DFT results

[HSE06 ΔSCF on r²SCAN+rVV10 geometries] AlN(0001) surface with three F atoms per four surface Al atoms, C atom (in CH3; bonded to 3 H, and to Al of the surface) of reacted GaMe3 (split into C2H6Ga (on Al and F) and CH3 (on Al)), areal coverage of 1.00 per square nanometer (remark: its lab check passed, but had no case like this; the slab has an unscreened polarization field; the slab's own field lowers the top's lines by roughly 0.55 eV against the substrate's; other products may be lower): C 1s binding energy (referenced to the vacuum level of the adsorbate-free surface, calibrated to one measured line) = 288.57 eV
[r2SCAN] amorphous GaZnO_x (Ga/Zn = 1/5), O atom (bonded to 4 Zn at 1.94 to 2.30 Å), melt-quench model no. 3, without defects (remark: such values missed their lab check; a learned potential made the glass): ¹⁷O C_Q = 1.95 MHz, quadrupole asymmetry parameter η = 0.88
[optB88-vdW//rev-vdW-DF2] HfSi(210) surface reaction CH3O* → CH3* + O* (Si-terminated slab, cell edges b < c < a) (remark: the same calculation in rev-vdW-DF2 missed its lab check; a structure isn't fully relaxed): energy barrier for the surface reaction from the adsorbed initial state = 1.32 eV
[r²SCAN ΔSCF on r²SCAN+rVV10 geometries] uncovered (111) face of In2O3 in its bixbyite form, C atom (bonded to 3 H and N; C-N 1.44 Å) of intact adsorbed HfCp(NMe2)3, areal coverage of 0.56 per square nanometer (remark: its lab check passed, but had no case like this; at best metastable, as a reacted form is lower): C 1s binding energy (referenced to the vacuum level of the adsorbate-free surface, calibrated to one measured line) = 290.45 eV